When MoO2F adsorbed on Mo(321) is calculated with detailed balance with unit sticking on RPBE//rev-vdW-DF2 (remark: the same calculation in rev-vdW-DF2 missed its lab check on binding energies), the log10 of the desorption rate constant in s⁻¹ at 200 °C is -30.4, the log10 of the desorption rate constant in s⁻¹ at 300 °C is -21.9 and the log10 of the desorption rate constant in s⁻¹ at 400 °C is -15.9.